Computed values

SmRh3C (Pm-3m, No. 221) by DFT (r2SCAN) → mean Bader charge (Sm) 1.58 e, mean Bader charge (Rh) -0.26 e, mean Bader charge (C) -0.80 e
type-I clathrate Ba4Au3Ge20 by DFT (r2SCAN) → theoretical band gap with spin-orbit coupling 0.00 eV
Ni3S2 (P-42_1m, No. 113) by DFT (r2SCAN) → formation energy -0.39 eV/atom [experiment: Ni3S2 (heazlewoodite, R32): formation enthalpy -216.3 kJ/mol (298.15 K)]
Cr2(SO4)3 (P2_1/c, No. 14) by r2SCAN+U → energy above hull 0.0 meV/atom, density 3.25 g/cm³ [experiment: Cr2(SO4)3 (R-3): density 3.012 g/cm³ (powder)]
TiSnS3 (P2_1/m, No. 11) by r2SCAN+rVV10 → volume 21.4 Å³/atom
TiW7 (P4/mmm, No. 123) by DFT (r2SCAN) → nearest neighbours (Ti–W) 2.74 Å, nearest neighbours (W–W) 2.74 Å
Na2NpTaN4 (P2/m, No. 10) by DFT (r2SCAN) → sizes of spin moments (with spin-orbit coupling, Np) 1.56 μB
MnFe4Ir15 (P4/mmm, No. 123) by DFT (r2SCAN) → theoretical band gap with spin-orbit coupling 0.00 eV
C17H12BrF5N2 (P1) by r2SCAN+rVV10 → electron density of states mass 7.2 m_e, effective density of conduction states at 300 K 4.9e+20 per cm³, distance to the next conduction band 0.02 eV, hole mass 15 m_e, hole density of states mass 11 m_e, effective density of valence states at 300 K 9.1e+20 per cm³
Sc2MgInC (P4/mmm) by DFT (r2SCAN) → shear modulus 67.1 GPa, Young's modulus 162 GPa, Poisson ratio 0.21, density 4.37 g/cm³, hydrostatic bulk modulus 90.8 GPa, universal anisotropy index 0.10
MgAsS3 (C2/m, No. 12) by r2SCAN+rVV10 → mean Bader basin volume (Mg) 5.8 Å³, mean Bader basin volume (As) 14.7 Å³, mean Bader basin volume (S) 29.5 Å³
Ti2MoFe (P4/mmm) by DFT (r2SCAN) → quadrupole coupling size (Mo) 0.841 MHz, highest NQR line (Mo) 0.252 MHz, field gradient Vzz (Fe) -1.82 ×10²¹ V/m², field gradient's asymmetry (Fe) 0.00